DFT results

Calculations on a Fe substitutional on Al (FeAl) in wurtzite AlN (P6_3mc, #186) (charge +1, 4 unpaired electrons, no free-carrier scattering, 1e20 defects/cm³, 300 K, relaxation-time approximation) with HSE06 (partly with r2SCAN force constants) + T-matrix and Boltzmann transport (remark: the same calculation in r2SCAN missed its lab check on dopants that give free carriers; the defect's scattering is probably a little low; leaves out scattering by the defect's spin or reorientation) yield an upper cutoff frequency for 50% of the cumulative phonon thermal conductivity of 3.3 THz and a MFP at the 50% point of the phonon thermal conductivity accumulation function of 460 nm.

With r2SCAN with HSE06 band edges, we obtain for an Ar interstitial (Ar_i) in rhombohedral TiBaO3 (in the growth that favours it most, with chemical potentials relative to the elements of 0 eV for Ar) (remark: a lower state may be missing; the guest may have taken a host atom's site; not checked against measurements) an E_form at the VBM (q = +3) of 2.32 eV, an E_form at the VBM (q = +2) of 3.13 eV, an E_form at the VBM (q = 0) of 7.93 eV and a formation energy with the Fermi level at midgap of 7.09 eV.

With DLPNO-CCSD(T)/CBS//B3LYP-D4 plus ωB97M-V/SMD solvation, we obtain for the conversion of HF and SiF(OH)(SiH3)2 to SiF2(OH)(SiH3) and SiH4 in an aqueous medium (undissociated molecules at 1 mol/L in pure water, no explicit solvent) (remark: checked against only a few measurements; the continuum hydrates HF too weakly) a Gibbs free energy of reaction at 25 °C of -158.1 kJ mol⁻¹.

Calculations on Ge_Al at the 180° (11-20) domain wall in wurtzite AlN (the armchair inversion boundary, charge +1, one defect per 107 Å² of wall, wall moving held flat) with r2SCAN on r2SCAN+rVV10 geometries (remark: not checked against measurements) yield a domain-wall motion barrier without the defect, for the same wall area of 2.048 eV.

Calculations on the reaction Si-O + NH3 → Si-NH2 + H-O of one molecule with one Si-O bond in organosilicate glass (SiCOH) with CH3/Si = 1 (Si22C22O33H66 model) (lowest found in a search over such bonds) with PBE0-D3(BJ) on r2SCAN+rVV10 geometries (remark: barely checked against measurements; the glass is a bond-switching model; probably about 0.2 eV too low, to judge by coupled cluster on molecules) yield a transition-state energy relative to the gas-phase molecule and pristine glass of 0.95 eV.

With PBEsol + Landauer transport, we obtain for the fcc Cu(111) / Mo-terminated A15 Mo3Al(001) junction (listed from the bottom up, matched at 18:4 surface cells, strained by up to 2.2%, close-packed rows parallel) (remark: the same calculation in r2SCAN missed its lab check on sharp joins of pure metals; an idealized interface) an area-specific resistance of 2.26 fΩ m², a mean electron reflection probability for incidence from the lower Cu of 75.0 %, a R̄ for electrons incident from the upper Mo3Al of 50.5 % and an area-normalised Landauer conductance, G/A of 0.2782 ×10¹⁵ S/m².

Calculations on an H atom (neighbours In at 1.86 Å (which has 5 O), In at 1.94 Å (5 O); nearest O at 2.63 and 2.73 Å) at interstitial H (charge -1; as H on metal; nearest metals In at 1.9 Å, In at 1.9 Å, In at 3.1 Å, Zn at 3.1 Å and Zn at 3.2 Å) in amorphous indium-zinc oxide (1:2 In:Zn) with LAK on r2SCAN geometries (remark: such values missed their lab check, which had only other elements; a learned potential made the glass; usually not the lowest form at this charge) yield a C_Q(²H) of 0.073 MHz and a η (EFG) of 0.08.

Calculations on gaseous YCp2(NH2) with PBE0-D3(BJ) yield a shortest Y-C bond length (center to ligand) of 2.632 Å, a max. Y-C bond length (central atom to ligand) of 2.641 Å, a central-atom-to-ligand Y-N distance of 2.149 Å, an IAO atomic charge at the Y centre of 1.26 e and a central-atom Y charge from Bader charge analysis of 2.00 e.

Calculations on SiBr3CH3(a) → SiBr2CH3(a) + Br(a) on the Si-terminated (110) face of Mo3Si with harmonic transition-state theory on optB88-vdW//rev-vdW-DF2 (remark: the same calculation in rev-vdW-DF2 missed its lab check on barriers; DFT didn't follow the whole path) yield a common logarithm of the rate constant of the back reaction in s⁻¹ per site, at 300 °C and unit coverages of -0.8 and a log10 of the reactive sticking coefficient at 300 °C of -0.5.

Calculations on a-In-Ga-O (In:Ga = 1:2) containing an H_i defect (180-atom sample no. 6) with HSE06 hybrid DFT (remark: a learned potential made the glass; not checked against measurements; the RPA puts such levels lower in energy) yield a charge transition level ε(+1/-1) below the CBM using the lowest-energy site of each charge state (-1 state restricted to the hydride) of -0.61 eV and an E_CBM − ε(+1/-1), each charge state in its own ground-state site of -0.38 eV.

With optB88-vdW//r2SCAN+rVV10, we obtain for the reaction OctPO3H2 → C8H18O3P* + H* (by O-H scission; OctPO3H2 = octylphosphonic acid) on bare Cu(111) surface (1.48 nm² cell) (remark: r2SCAN+rVV10 missed its lab check on barriers; crowded by its periodic images) a reaction barrier from the adsorbed state of 0.79 eV and an E_TS relative to the separated reactants of -0.90 eV.

With optB88-vdW//rev-vdW-DF2, we obtain for CH(ads) on Al3Sc(111), mixed Al–Sc termination (1.16 nm² cell) (remark: not checked against measurements; the surface itself rearranges; lies above a mixture of thinner and denser layers in rev-vdW-DF2) an average formation energy per adsorbate with respect to CH4 and H2 gases, 6.9 adsorbates/nm² of 1.12 eV.

With ωB97M-V//ωB97X-D3(BJ), we obtain for gaseous SnCl2(thf) (name: dichloro(tetrahydrofuran)tin) (remark: not checked against measurements) a vertical ionization energy of 9.09 eV, an adiabatic ionisation energy of 8.54 eV, an adiabatic EA (anion relaxes to weakly associated fragments) of 1.05 eV and a VDE (anion optimizes to a loose complex of fragments) of 1.97 eV.

Calculations on the reaction PH3(g) + Cl* → PH2* + HCl(g) (exchange with a surface group; the two bonds swap partners) at a surface Ge atom next to Si on chlorine-terminated Si(001)-2×1 surface (2.36 nm² cell) with r2SCAN+rVV10 (remark: not checked against measurements) yield an energy barrier measured from the adsorbed state of 0.67 eV, an E_TS relative to separated reactants of 0.54 eV and an E_b,rev from an intermediate state of 0.33 eV.

With HSE06 on r2SCAN geometries, we obtain for an In atom (bonded to 5 O; 3.64 Å from the defect) at interstitial H (charge -1; as H on metal; nearest metals In at 1.8 Å, Ga at 2.3 Å, Ga at 2.7 Å, Zn at 2.8 Å and Zn at 3.0 Å) in amorphous In-Ga-Zn oxide (In:Ga:Zn = 4:2:3) (remark: such values missed their lab check, which had only other elements; a learned potential made the glass; usually not the lowest form at this charge) a ¹¹⁵In C_Q of 369 MHz.

With LAK on r2SCAN geometries, we obtain for GaAs:Ge (F-43m, N_Ge = 8.1×10²⁰ cm⁻³, 3.7% of As sites) (periodic array of neutral dopants, at the undoped r2SCAN lattice, no spin-orbit coupling) (remark: the same calculation in HSE06 missed its lab check) a theoretical hole-induced band gap change in the pristine host (jellium model, equal carrier density) of 0.000 eV, a shift of the absorption edge to higher energy in the dopant-free host with the same number of holes in jellium of 0.453 eV, an optical mass of the pristine host at the same hole density with compensating jellium of 0.433 m_0 and an unscreened ħω_p (undoped host, same hole concentration in jellium) of 1.61 eV.

Calculations on an In atom (bonded to 5 O; 3.63 Å from the defect) at an O vacancy holding two H (charge 0; as two H on metals; the missing O was bonded to 1 In, 2 Ga and 1 Zn; nearest metals Ga at 1.8 Å, Ga at 2.1 Å, In at 2.1 Å, Zn at 2.6 Å and Zn at 3.6 Å) in amorphous In-Ga-Zn oxide (In:Ga:Zn = 1:2:1) with HSE06 on r2SCAN geometries (remark: such values missed their lab check, which had only other elements; a learned potential made the glass) yield a ¹¹⁵In C_Q of 257 MHz.

With ωB97M-V/SMD//B3LYP-D4, we obtain for the aqueous cleavage of the Si-Si bond of Si(OSiH3)(SiH3)2-SiH3 (a cluster model of silicon under its native oxide) by F⁻ (3 further explicit waters, etchant at 1 mol/L, associative path) (remark: this method missed its lab check) a Gibbs free energy of association of the separated reactants into the reactant complex at 25 °C of 23.2 kJ mol⁻¹, a G_rel of the 1st TS (forming Si–F bond, 25 °C, zero at separated reactants) of 49.6 kJ mol⁻¹, a Gibbs free energy of the first intermediate (adduct) relative to the separated reactants at 25 °C of 33.9 kJ mol⁻¹, a Gibbs energy of the 2nd intermediate with respect to the infinitely separated reactants at 25 °C (bond ruptured, new group attached to the centre) of 62.9 kJ mol⁻¹, a TS3 Gibbs energy vs. free reactants (2 H transfers, 25 °C) of 87.9 kJ mol⁻¹ and a Gibbs free energy change from the separated reactants to the product complex at 25 °C of -61.9 kJ mol⁻¹.

Calculations on OH⁻-induced Si–Si cleavage of Si(OH)3-SiH3 in water (cluster model for Si) (4 further explicit waters, etchant at 1 mol/L, associative path) with ωB97M-V/SMD//B3LYP-D4 (remark: this method missed its lab check) yield a Gibbs free energy of association of the separated reactants into the reactant complex at 25 °C of -22.0 kJ mol⁻¹, a G_rel of the 1st TS (forming Si–O bond, 25 °C, zero at separated reactants) of 30.3 kJ mol⁻¹, a ΔG_IM relative to the sum of the isolated reactants (adduct intermediate, T = 25 °C) of 9.9 kJ mol⁻¹, a Gibbs free energy of TS2 (Si–Si cleavage and H transfer) relative to the separated reactants at 25 °C of 16.3 kJ mol⁻¹ and a Gibbs free energy change from the separated reactants to the product complex at 25 °C of -125.3 kJ mol⁻¹.

Calculations on gaseous Al(CF3)Cl⁺ (singlet, rearranged, cation of: chloro(trifluoromethyl)aluminium) with ωB97X-D3(BJ) yield a q_Hirshfeld(Al) of 0.81 e and a q_Hirshfeld(Cl) of -0.05 e.

Calculations on a free pair of neutral antimony atoms (lowest electronic state found) with scalar-relativistic r2SCAN yield an excitation energy from the lowest to the next electron configuration found at 0.6 Å of 0.33 eV, an excitation energy from the lowest to the next electron configuration found at 0.7 Å of 0.58 eV, an excitation energy from the lowest to the next electron configuration found at 0.8 Å of 0.26 eV and an excitation energy from the lowest to the next electron configuration found at 0.9 Å of 0.53 eV.

With rev-vdW-DF2//r2SCAN+rVV10, we obtain for the reaction O-[C3H9Si]* + Ru(acac)3 → O-Ru(acac)2* + [C3H9Si]acac (Ru(acac)3 = tris(acetylacetonato)ruthenium) at a full inhibitor layer of (dimethylamino)trimethylsilane (bound by SiMe3(NMe2) + H* → SiC3H9* + C2H7N; 2.8 per nm²) on a-SiO2 (4.1 OH/nm²) (1.45 nm² cell) (remark: not checked against measurements; from a constrained structure, not a true saddle; one patch of a glass that a learned potential made; the slab has a lower form) an E_TS relative to the separated reactants of 3.54 eV.

Calculations on a Hf substitutional on Dy (HfDy) in C-type Dy2O3 (on the 8a site with 6 O neighbours at a mean 2.28 Å, with the pure elements as reservoirs) with rev-vdW-DF2 with HSE06 band edges (remark: a lower state may be missing; the guest's 4f shell is frozen; not checked against measurements) yield a formation energy with the Fermi level at midgap of -0.88 eV and a most stable charge state with the Fermi level at midgap of 1 e.

Calculations on gaseous SiH2FBr⁺ (doublet, cation of: bromofluorosilane) with ωB97X-D3(BJ) yield a silicon–hydrogen distance (centre to ligand) of 1.467 Å, a d(Si–F) of 1.561 Å, a d(Si–Br) of 2.382 Å, a θ(Br–Si–F) of 104 °, a θ(Br–Si–H) of 98 ° and a smallest F–Si–H bond angle of 114 °.

With transition-state theory on ωB97M-V//r2SCAN+rVV10, we obtain for tricarbonyl(trimethylenemethane)ruthenium adsorbed on a full inhibitor layer of trimethoxy(propyl)silane (bound by Si(nPr)(OMe)3 + H* → SiC5H13O2* + CH4O; 1.6 per nm²) on amorphous Ta2O5 with 4.7 OH per nm² (1.27 nm² cell, gas at 10 Pa) (remark: not checked against measurements; one patch of a glass that a learned potential made; the slab has a lower form; with estimated vibrations) a common logarithm of the fraction of sites occupied by the intact molecule at equilibrium at 250 °C, disregarding reactions of -7.5.

Calculations on the Si–H complex (Si_N–H_i) in beta-Si3N4 (in its lowest form at each charge) with r2SCAN meta-GGA (remark: the pair may not be bound; not checked against measurements) yield a charge-state transition level (0/-2) referenced to the VBM of 3.86 eV, a dε(0/-2)/dP, referenced to the VBM of -9 meV/GPa and a pressure derivative of the (0/-2) level depth below the conduction-band minimum of 23 meV/GPa.

Calculations on the reaction Ru(C6H6)(chd)* → Ru(cyclo[CH2CHCHCHCHCH])(C6H6)* + H* on Ru(10-15) (chd: 1,3-cyclohexadiene) with harmonic transition-state theory on RPBE//rev-vdW-DF2 (remark: DFT didn't follow the whole path) yield a log10 k_fwd (s⁻¹) at 200 °C of 6.7, a log10 k_fwd (s⁻¹) at 300 °C of 7.7, a log10 k_fwd (s⁻¹) at 400 °C of 8.4, a common logarithm of the rate constant of the back reaction in s⁻¹ per site, at 300 °C and unit coverages of -10.6 and a log10 of the reactive sticking coefficient at 300 °C of -1.1.

With HSE06 on r2SCAN+rVV10 geometries, we obtain for a freestanding (110)-oriented tetragonal HfO2 (P42/nmc) thin film with a thickness of 6 cation layers (indexed on a 3.6 × 3.6 × 5.2 Å cell, with 2 HF taken up on each face per 26 Å² cell) (remark: not checked against measurements; it may have no barrier to the lower form; sensitive to the arrangement of H; only metastable) a vacuum-level difference ΔE_vac between the two sides (absolute value) of 0.00 eV.

With CCSD(T)//ωB97X-D3(BJ), we obtain for the gas-phase dissociative ionization e⁻ + IrOI2 → IrOI⁺ + I + 2 e⁻ (remark: not checked against measurements; some of this molecule's thresholds have a large triples correction; includes a large, rough spin-orbit shift; a ground state's spin is unsure) a 0 K thermochemical limit for the reaction of 11.50 eV.

With PBEsol on HSE06 geometries, we obtain for the model's only O atom bonded to two Si in the amorphous HfO2 in a stack of HfO2/SiO2 on Si(001) (model 2) (remark: atoms' shifts narrowly missed their lab check; one small model of the interface; includes this model's interface dipole) an initial-state O 1s binding-energy shift (relative to the mean line inside the amorphous SiO2 on the channel's upper face) of -0.35 eV.

With r2SCAN + harmonic transition-state theory, we obtain for an Si2=N• dangling bond near the Si3N4/polar GaN interfaces (1.8 Å into the amorphous Si3N4 from interface 2, the N face, (000-1), of GaN against Si3N4, total charge +1, reaction: among the atoms of N-H + H on an anion, a step that breaks N-H, N-Si and N-H and forms N-H, N-Si and N-H) (remark: one path at one site in one model; a more direct path may be much lower; more than one step, with one saddle converged; only H's modes are counted; no tunnelling; not checked against measurements) a forward H/D kinetic isotope effect at 125 °C of 4.0, a forward H/D kinetic isotope effect at 400 °C of 2.4, a factor by which the reverse reaction is faster with hydrogen than with deuterium at 125 °C of 3.7 and a factor by which the reverse reaction is faster with hydrogen than with deuterium at 400 °C of 2.3.

Calculations on a Ga atom (bonded to 4 O; 3.06 Å from the defect) at interstitial H (charge +1; as a hydroxyl; nearest metals Ga at 2.4 Å, Zn at 2.4 Å, Ga at 2.6 Å, Ga at 3.1 Å and Ga at 3.2 Å) in amorphous gallium-zinc oxide (5:1 Ga:Zn) with r2SCAN meta-GGA (remark: not checked against measurements; a learned potential made the glass; without the cell's charged background, about 0.2 eV higher per unit of positive charge; with the core hole its sign may differ) yield an initial-state gallium 1s core-electron binding energy minus its mean value in the film without defects of 0.20 eV and a Ga 1s binding energy shift without final-state effects, relative to the same atom in the absence of the defect of 0.18 eV.